DFT results

r2SCAN+rVV10 gives an individual manganese atom on otherwise adsorbate-free silicon (100) with rows of buckled dimers forming a p(2×2) structure (remark: this method missed its lab check on barriers; the search for paths was incomplete; the adatom is metastable, as it's lower once it enters or rearranges the surface; it may sink or react before it hops; a saddle lies slightly off the traced path; probably depends on the cell's size; assumes that the spin changes freely along the path; functionals disagree on its spin) a surface migration energy by the hopping mechanism, second easiest direction of 0.385 eV.

r2SCAN+rVV10 predicts that a lone Ti adatom on the bare (010) face of NiSi (space group No. 62 in the Pnma setting, b shortest) (remark: this method missed its lab check on barriers; the adatom is metastable, as it's lower once it enters or rearranges the surface; it may sink or react before it hops; probably depends on the cell's size; the thin slab distorts; the surface is metastable, as it has a lower form) has a surface migration energy by the hopping mechanism, second easiest direction of 1.539 eV.

r2SCAN+rVV10 predicts that an isolated Ni adatom on Ru(101̄0) (remark: this method missed its lab check on barriers; the program warned about an electronic state; the slab's magnetism may be an artefact) has a surface migration energy by the hopping mechanism, second easiest direction of 1.111 eV.